Computed values

LDA run on CoHfGe (P4/nmm), neutral Ge vacancy, relative to the pure elements, supercell of 24 atoms (remark: doubtful: it includes the strain energy of another functional's geometry) finished: formation energy = 3.88 eV